Formula; Functional; Minimum adatom–Ni distance in the ground-state adsorption geometry [angstrom]; Adatom height at the lowest-energy site, relative to the outermost atom of the clean surface [angstrom]; Bader charge at the most stable site [e]; Magnitude of the Hirshfeld atomic spin population N↑ − N↓ of the adatom at the minimum-energy site [μ_B]
one adsorbed Pt atom on the bare (110) surface of NiAl; r2SCAN+rVV10; 2.43; 1.54; -1.25; 0.00